Simulation summary

PBEsol predicts that the point defect C_N (next to 1 Ge and 2 Si) in Ge3Si3N8 (R3) (6.25% C doping) has a lattice parameter a of 9.410 Å, a cell length c of 5.796 Å, a doped-site bond distance d_avg, averaged over the 3 nearest neighbours of 1.862 Å and a relative change in mean atomic volume of 1.105 %.

r2SCAN predicts that calcium hexaboride (Pm-3m) has a lattice parameter a of 4.138 Å, a density ρ of 2.459 g/cc, a mean nearest-neighbor separation of 1.866 Å and a min. internuclear distance of 1.669 Å. As measured, CaB6 (Pm-3m) has a = 4.15 Å (CaB6 type (D21)) and a density of 2.45 g/cm³.

r2SCAN predicts that the point defect In_Al (next to 2 Ag and 10 Al) in AgAl5 (C2/m) (1/30 substitution) has a lattice parameter a of 14.79 Å, a b of 2.911 Å, a cell length c of 4.819 Å, a doped-site bond distance d_avg, averaged over the 12 nearest neighbours of 2.917 Å and a relative change in mean atomic volume of 1.537 %.

r2SCAN gives the point defect Ga_Ge (7-fold site) in TaBGe2 (P3m1) (1/18 substitution) a lattice parameter a of 3.784 Å, a cell length c of 5.521 Å and a relative change in mean atomic volume of -0.002 %.

PBEsol predicts that F substituting for O in HfTiNO (R3m) (14.3% F) has a lattice parameter a of 3.111 Å, a cell length c of 15.26 Å, a doped-site bond distance d_avg, averaged over the 6 nearest neighbours of 2.389 Å and a relative change in mean atomic volume of 1.061 %.

r2SCAN+D3(BJ) predicts that Hf2TiS6 (C2/m) has a lattice parameter a of 13.14 Å, a b of 3.557 Å, a cell length c of 8.451 Å, a density ρ of 5.209 g/cc, a mean nearest-neighbor separation of 2.473 Å and a lattice angle β of the conventional cell of 105.4 deg.

PBE predicts that InGaS3 (R32) has a lattice parameter a of 6.450 Å, a cell length c of 17.30 Å, a density ρ of 4.487 g/cc, a mean nearest-neighbor separation of 2.511 Å and a min. internuclear distance of 2.462 Å.

PBEsol predicts that Cu (Fm-3m) has a lattice parameter a of 3.579 Å, a density ρ of 9.207 g/cc, a mean nearest-neighbor separation of 2.531 Å and a min. internuclear distance of 2.531 Å. As measured, it has a = 3.61 Å (cubic) and a density of 8900 kg/m³ (300 K).

PBEsol gives the point defect Sn_In in InAl3PAs3 (Cm) (1/4 substitution) a lattice parameter a of 8.147 Å, a b of 8.083 Å, a cell length c of 7.001 Å, a doped-site bond distance d_avg, averaged over the 4 nearest neighbours of 2.646 Å and a relative change in mean atomic volume of 0.308 %.

PBEsol predicts that the point defect Nb_Zr in HfZrTi2N4 (Pmmm) (1/4 substitution) has a lattice parameter a of 3.099 Å, a b of 4.368 Å, a cell length c of 6.205 Å, a doped-site bond distance d_avg, averaged over the 6 nearest neighbours of 2.193 Å and a relative change in mean atomic volume of -0.842 %.

PBEsol predicts that AlB2-type yttrium diboride has a lattice parameter a of 3.272 Å, a cell length c of 3.818 Å, a density ρ of 5.185 g/cc, a mean nearest-neighbor separation of 2.155 Å and a min. internuclear distance of 1.889 Å. In the lab, it shows a = 3.298 Å (AlB2 type) and a density of 5.07 g/cm³ (AlB2 type, X-ray density).

PBEsol gives the point defect Ta_Mo in TiMo3 (Pm-3n) (1/24 substitution) a lattice parameter a of 4.993 Å, a doped-site bond distance d_avg, averaged over the 14 nearest neighbours of 2.912 Å and a relative change in mean atomic volume of 0.551 %.